Simulation summary

## Pt5Ag6, (100) slab, film thickness ~9 Å, {211}-oriented with respect to the parent cubic axes, Pd in place of the outermost Pt
PBEsol+DMFT results
long-time d-shell moment in the paramagnet (maximum over sites): 0.016 Bohr magnetons
max. d-shell μ_inst: 0.515 Bohr magnetons
QP mass enhancement: 1.004

## trigonal NiAuSnSb (P3m1, trigonal)
PBEsol+DMFT results
long-time d-shell moment in the paramagnet (maximum over sites): 0.034 Bohr magnetons
max. d-shell μ_inst: 0.949 Bohr magnetons
QP mass enhancement: 1.104

## tetragonal RbCo2Se2 (I4/mmm, tetragonal)
PBEsol+DMFT results
long-time d-shell moment in the paramagnet (maximum over sites): 0.646 Bohr magnetons
max. d-shell μ_inst: 1.581 Bohr magnetons
QP mass enhancement: 1.878

## cubic MnGa12 (0 0 1) surface (Im-3, cubic), thickness t = 7.5 Å
PBEsol+DMFT results
long-time d-shell moment in the paramagnet (maximum over sites): 2.216 Bohr magnetons
max. d-shell μ_inst: 2.810 Bohr magnetons

## tetragonal Ni4PdAlGa2 (P4/mmm, tetragonal)
PBEsol+DMFT results
long-time d-shell moment in the paramagnet (maximum over sites): 0.049 Bohr magnetons
max. d-shell μ_inst: 0.973 Bohr magnetons
QP mass enhancement: 1.288

## BaCoRhGe2 (I-4m2), (100) surface, 4.1 Å film
PBEsol+DMFT results
long-time d-shell moment in the paramagnet (maximum over sites): 0.440 Bohr magnetons
max. d-shell μ_inst: 1.453 Bohr magnetons
QP mass enhancement: 1.332

## cubic Co7Al (Fm-3m, cubic), Ir_Co (next to 12 Co), 1 out of 28
PBEsol+DMFT results
long-time d-shell moment in the paramagnet (maximum over sites): 0.739 Bohr magnetons
max. d-shell μ_inst: 1.622 Bohr magnetons

## tetragonal ScNi2P2 (I4/mmm, tetragonal)
PBEsol+DMFT results
long-time d-shell moment in the paramagnet (maximum over sites): 0.000 Bohr magnetons
max. d-shell μ_inst: 0.953 Bohr magnetons
QP mass enhancement: 1.116